Simulation summary

[MACE-MPA-0+D3(BJ) (machine-learned potential)] zincblende SnC: aggregate compressional wave velocity V_P = 5.738 km s⁻¹, polycrystalline transverse sound velocity = 2.684 km s⁻¹, Θ_D (elastic) = 358.9 K
[DFT-HSE06] NbAlO4(010) [Pbcn, orthorhombic], t_film = 5.6 Å: E_vac − E_VBM = 8.56 eV
[MACE-MPA-0 (machine-learned potential)] CuMg(110) [P4mm, tetragonal], t_film = 4.4 Å: surface energy = 0.82 J m-2
[DFT-PBE] ordered Ge0.5Si0.5O2 [Cmmm, orthorhombic], V_Ge^0, 24-atom supercell, elemental reference states (remark: doubtful): formation enthalpy = 10.33 eV
[PET-OMAD-S (machine-learned potential)] ordered ZnS0.5Se0.5(11-20) [R3m, rhombohedral], t_film = 5.8 Å: surface energy = 0.46 J m-2
[DFT-PBEsol] ordered Ta0.5Nb0.5Fe2Al(11-20) [R-3m, rhombohedral], t_film = 6.3 Å (remark: doubtful): work function φ = 4.67 eV
[revPBE] wurtzite GaP [P63mc], (10-10) surface, 10.1 Å film: E_vac − E_CBM = 3.73 eV [lab value: GaP (F-43m): electron affinity = 4 eV (300 K)]
[HSE03] AgP2VSe6 [C2, monoclinic]: max. atomic spin moment m_s = 1.953 μ_B